First-principles data

formula	symmetry	system	theory	remark	result
SiO2(101) (α-cristobalite, 4.9 single silanols/nm²)	-	band of the O-H stretch of weakly hydrogen-bonded OH bonded to Si (the higher in wavenumber of 2 such; 3 modes per cell) at the reacting site before the step O-H* + HfI4 → O-HfI3* + HI, 1.6 nm² per periodic cell	rev-vdW-DF2	such values missed their lab check in r2SCAN+rVV10	mean harmonic wavenumber weighted by IR intensity 3622 1/cm
amorphous Al2O3 on an amorphous InGaZn4O7 substrate	-	added Mg atom (bonded to 5 O at 1.95 to 2.17 Å; 2.3 Å into the amorphous InGaZn4O7 from the interface) at Mg on Zn's site with added H (charge +1; 2.2 Å into the amorphous InGaZn4O7 from the interface) in a stack	r2SCAN ΔSCF on HSE06 geometries	atoms' shifts narrowly missed their lab check; one small model of the interface	Mg 2p peak position (binding energy, amorphous InGaZn4O7 VBM at zero, calibrated to one experimental peak) 47.98 eV
TaP	I4_1md	self-supporting film (orientation (001), thickness 1.14 nm), 8 atomic layers thick, inequivalent surfaces, Ta-terminated top covered by an ordered fluorine overlayer at 9 atoms nm⁻²	PBEsol on rescaled r2SCAN geometries	not checked against measurements	adsorption energy per F atom relative to ½ F2 (negative = bound, no ZPE) -4.90 eV
SnF4(001)	-	ligand transfer F* + SiCl3(CH3) → Cl* + SiFCl2(CH3), which hands Cl to a top Sn atom (originally bonded to 6 F), 1.65 nm² cell	transition-state theory on HSE06-D3(BJ)//r2SCAN+rVV10	r2SCAN+rVV10 missed its lab check on barriers	log10 of the rate per empty site in s⁻¹ for gas-phase reactant at 1 Torr crossing the barrier at 150 °C -7.9; log10 of the rate per empty site in s⁻¹ for gas-phase reactant at 1 Torr crossing the barrier at 250 °C -6.4; log10 of the rate per empty site in s⁻¹ for gas-phase reactant at 1 Torr crossing the barrier at 350 °C -5.4; log10 k (k in s⁻¹) at 150 °C, starting from the adsorbed state 0.3; log10 k (k in s⁻¹) at 250 °C, starting from the adsorbed state 2.4; log10 k (k in s⁻¹) at 350 °C, starting from the adsorbed state 3.9
a-SiBCN (8 at.% H, Si28B24N54C8H10 supercell)	-	reaction Si-C + CH3OH → Si-OCH3 + H-C of one molecule with one Si-C bond, one bond chosen as representative, 1.9 Å long, coordination 3 N + 1 C at the attacked Si and 2 B + 2 Si at the leaving C, angles to the bond at that C 99°, 107°, 119°	r2SCAN+rVV10	this method missed its lab check on reaction energies; the glass is a bond-switching model; this glass's gap and easiest reactions may be those of defects	reaction free energy (25 °C, 1 bar of each gas) 4.82 eV; reaction free energy (400 °C, 1 bar of each gas) 5.62 eV; reaction free energy (900 °C, 1 bar of each gas) 6.66 eV
a-In-Ga-O (cation ratio In:Ga = 1:5)	-	Ga atom (bonded to 5 O; 3.49 Å from the defect) at an O vacancy holding one H (charge +1; as H on metal; the missing O was bonded to 1 In and 2 Ga; nearest metals Ga at 1.9 Å, Ga at 2.1 Å, In at 2.2 Å, Ga at 3.6 Å and Ga at 3.6 Å)	DFT (r2SCAN)	such values missed their lab check; a learned potential made the glass	⁷¹Ga QCC (C_Q) 18.1 MHz; electric-field-gradient (EFG) asymmetry η 0.39
an extra Pt atom in amorphous NbN	-	relaxed from the largest voids, mean over sites	RPBE on r2SCAN geometries	not checked against measurements; a learned potential made the glass; the glass settled further at some sites	solution energy referenced to bulk Pt 0.78 eV
PtAl2	Fm-3m	self-supporting film (orientation (110), thickness 0.21 nm), number of atomic layers N = 1	PBEsol on rescaled r2SCAN geometries	this method missed its lab check on elements' work functions	Φ 4.48 eV
adsorbate-free Mo(110)	-	band of the up-and-down vibration of H bonded to three Mo (mixed with the in-plane vibration of H bonded to three Mo; one mode per cell) at the reacting site before the step OMe* + H* → MeOH (earlier: MeOH dissociates at a bond to H), 1.1 nm² per periodic cell	DFT (PBEsol)	not checked against measurements	integrated IR absorption intensity per cell, polarised along the surface normal 0.5 km/mol
slab model of the orthorhombic Pca21 ZrO2 (001) surface (free-standing, 6 cation layers)	-	c as the polar axis, (1×2) cell, adsorbates: 2 OH⁻ (positive face) and 2 H⁺ (negative face), defects per 53 Å² cell: 2 La_Zr and 1 V_O, dopant site: outermost cation layer at the positive polar face	PBEsol on r2SCAN+rVV10 geometries	the same calculation in r2SCAN+rVV10 missed its lab check; the doped film is only metastable with the dopants in the middle; includes a rearrangement of a face with the dopants in the middle	E_seg(La) relative to mid-slab sites (negative if the segregated site is preferred) -0.675 eV per La
single W adatom on Cu(111) with Pt in a quarter of its top layer	-	-	transition-state theory on RPBE with r2SCAN+rVV10's prefactor	not checked against measurements; the adatom is metastable, as it's lower once it enters or rearranges the surface; the added element's arrangement is assumed; the prefactor is assumed, and may be tenfold off	surface exchange rate per path for the adatom at 25 °C 3.3 s⁻¹; surface exchange rate per path for the adatom at 100 °C 720 s⁻¹; surface exchange rate per path for the adatom at 250 °C 330000 s⁻¹; surface exchange rate per path for the adatom at 400 °C 1e+07 s⁻¹
cation-codoped polar orthorhombic HfO2 containing La (12.5% of cation sites) and Mo (6.25% of cation sites)	-	zero stress, single Hf26La4Mo2O64 SQS, single domain, axis 1 ∥ long axis, axis 3 ∥ P (fluorite reference)	DFT (r2SCAN)	not checked against measurements; uncertain, as one strain is very soft	piezoelectric charge coefficient (d33) -3.2 pm/V; piezoelectric charge coefficient (d31) -13.0 pm/V; piezoelectric charge coefficient (d32) 0.6 pm/V; piezoelectric charge coefficient (d15) -7.4 pm/V; piezoelectric charge coefficient (d24) 7.1 pm/V
the reaction CH3CH(CH3)OH* → CH3CH(CH3)O* + H* on Ru(0001) precovered with 5.9 CH3 per nm²	-	1.02 nm² cell	optB88-vdW//rev-vdW-DF2	the same calculation in rev-vdW-DF2 missed its lab check on clean surfaces' barriers; any barrier to entering the layer is left out	Ea,app (from the gas-phase reactant) -0.23 eV
a-Ta2O5 between two TiN(001) contacts (5.2 extra O/nm²)	-	Ta atom (bonded to 5 O at 1.83 to 2.14 Å; 2.4 Å from the defect's centre; 3.3 Å into the amorphous Ta2O5 from the electrode's outer plane) at an O vacancy (1.9 Å into the amorphous Ta2O5 from the electrode's outer plane) in a stack	PBEsol ΔSCF on r2SCAN geometries	atoms' shifts narrowly missed their lab check; one small model of the interface; a lower structure may be missing; the shift's zero is unsure by a few tenths of an eV	Ta 4f BE shift (reference: mean peak position in defect-free amorphous Ta2O5, 3–5.5 Å from the metal) -0.26 eV; Ta 4f ΔBE, initial-state part (ref. mean line 3–5.5 Å from the metal in defect-free a-Ta2O5) -0.26 eV; final-state contribution to the Ta 4f core-level shift relative to the average line 3 to 5.5 Å from the metal in defect-free amorphous Ta2O5 0.00 eV
lattice diffusion of Mg in fcc Al	-	-	DFT (PBEsol)	the same calculation in r2SCAN missed its lab check	migration energy of the substitutional magnesium–aluminum vacancy complex 0.58 eV
rutile (TiO2)	-	Os_Ti defect, charge -1, spin 1/2, about C2h symmetry, nucleus: Os with 6 O at 2.00 to 2.06 Å, part of the defect and with the most spin	hybrid DFT (HSE06)	transition-metal guests' couplings missed their lab check; the orbital term is left out, and may be large; the isotropic part lacks core polarization; in a test radical the isotropic part was over 25% off the all-electron value	dipolar hyperfine coupling constant T of ¹⁸⁹Os (A∥ = A_iso + 2T) -77.7 MHz